According to optB86b-vdW on r²SCAN geometries, Ni solute in hexagonal molybdenum phosphide (MoP) [P-6m2, #187] (chemical potentials bounded by the elemental phases or spontaneous vacancy formation, competing compounds not considered) (remark: the same calculation in r2SCAN missed its lab check; this route is in doubt) has an equilibrium Ea for P-vacancy-assisted diffusion from the ground-state site, Mo-rich of 3.60 eV and an equilibrium activation energy for diffusion by the P vacancy mechanism, relative to its most stable site (P-rich limit) of 7.28 eV.